First-principles data

W2SeTe3 (P-3m1) / LDA (remark: doubtful: it includes the strain energy of another functional's geometry) / ΔE relative to the P3m1 ordered structure (7% unlike pairs): 1.007 meV/atom